DFT results

* Co2FeAl (Fm-3m), Ge_Fe, 1 in 8: HSE06 substitution energy 0.75 eV
* Nb4RhPt3 (P4/mmm), Ti_Nb (next to 4 Nb and 8 Pt), 1 in 16: PET-OMat-S (machine-learned potential) substitution energy -0.45 eV